{"formula": "clean InP(110)", "case": "surface P atom (bonded to 3 In, and to F of the adsorbate; 0.5 Å below the adsorbate-free surface's top heavy atom) beside reacted SF6 (split into F3S (with no bond to the surface), 2 × F (on In) and F (on P)), coverage 0.68 per nm²", "xc": "r²SCAN on r²SCAN+rVV10 geometries", "remark": "other products may be lower", "Bader charge of P (ground state) [e]": 0.14, "Bader charge of P (with the core hole, counting its charge) [e]": 0.09}